Simulation summary

Crystal & Space group & Case & Method & Remark & Net magnetic moment [μB per atom] \\
\hline
BaSrFeBiO6 & F-43m & +3.6% biaxial strain in the (001) plane & DFT (LDA) & not the ground state & 0.30 \\
Co2Pd & P-3m1, No. 164 & uniaxial strain ε = +1.5% along [0001] & DFT (LDA) & - & 1.25 \\
CoTiAl2 & R3m, No. 160 & in the CoCuAl2 lattice & DFT (PBEsol) & - & 0.02 \\
WFe & Cmmm, No. 65 & (001) in-plane biaxial strain of -3.6% & WC & - & 0.00 \\
Sc2Cr2O7 & I41/amd, No. 141 & - & DFT (r2SCAN) & - & 0.00 \\
sigma-Ni2P2O7 & P21/c, No. 14 & - & PBE+U & not the ground state & 0.36 \\
NiZrTa2O8 & P2, No. 3 & - & DFT (r2SCAN) & - & 0.17 \\
LiMn2O4 & Imma & - & DFT (PBEsol) & not the ground state & 0.96 \\